DFT results

compound  system  method  remark  (-1/-2) charge transition level above the VBM of 4H-SiC [eV]  (-1/-3) charge transition level above the VBM of 4H-SiC [eV]  (-2/-3) charge transition level above the VBM of 4H-SiC [eV]
N_Si near the interface of SiO2 with the polar (0001) and (000-1) faces of 4H-SiC  within the 4H-SiC layer, 0.6 Å from its C-polar (000-1) face adjoining SiO2 at interface 2, site bonded to 4 C  r²SCAN  one site in one model; one charge is only metastable; includes a wider rearrangement of the stack; the same calculation in HSE06 missed its lab check  3.80  3.73  3.66